Computed values

When C10H6B2F4N4 (space group C2/m) (at 6 GPa) is calculated with rVV10, the lowest Γ-point phonon frequency excluding acoustic modes (imaginary reported as negative) is 102.1 1/cm.

We ran PET-OMAD-S (machine-learned potential) on tetragonal Ta3Pt4 (space group I4/mmm, No. 139) and found that its lowest Γ-point phonon frequency excluding acoustic modes (imaginary reported as negative) is 70.64 1/cm.

We ran MACE-MPA-0 (machine-learned potential) on monoclinic Fe2Pd8Co (space group C2/m, No. 12) and found that its lowest Γ-point phonon frequency excluding acoustic modes (imaginary reported as negative) is 79.56 1/cm.

When rhombohedral CrTi5MoN7 (space group R3m, No. 160) is calculated with PET-OMat-S (machine-learned potential), the lowest Γ-point phonon frequency excluding acoustic modes (imaginary reported as negative) is 84.34 1/cm.

We ran GGA-PBEsol on monoclinic FeP2S4 (space group C2/m, No. 12) and found that its lowest Γ-point phonon frequency excluding acoustic modes (imaginary reported as negative) is 52.10 1/cm.

We ran PET-OMAD-S (machine-learned potential) on YSc2P3 (space group I4/mmm) and found that its lowest Γ-point phonon frequency excluding acoustic modes (imaginary reported as negative) is 103.8 1/cm.

When monoclinic In2Ga2S5Se (space group C2, No. 5) is calculated with PET-OMat-S+D3(BJ) (machine-learned potential), the lowest Γ-point phonon frequency excluding acoustic modes (imaginary reported as negative) is 51.14 1/cm.

We ran GGA-PBEsol on tetragonal Rh2ZnNiBi8 (space group I4/mmm, No. 139) and found that its lowest Γ-point phonon frequency excluding acoustic modes (imaginary reported as negative) is 38.77 1/cm.